Simulation summary

DFT-PBEsol run on Li4BaBi2 (space group R-3m) finished: formation energy = -0.71 eV/atom
OFR2 run on Li2RuBr6 (space group P-31m) finished: density of states within about 0.2 eV of the Fermi level = 0.599 states/eV per atom, spin polarisation near the Fermi level = -99.78 %, largest spin moment on one atom = 1.350 μB
hybrid DFT (HSE06) run on intermetallic PtZn₃ (space group #139), silver replacing platinum, 1 out of 9 finished: density of states within about 0.4 eV of the Fermi level = 0.176 states/eV per atom
hybrid DFT (HSE06) run on Co₂HfSiGe (space group #63) finished: density of states within about 0.4 eV of the Fermi level = 0.308 states/eV per atom, energy of mixing from Co2HfSi2 and Co2HfGe2 in the I4/mmm structure = 0.933 meV/atom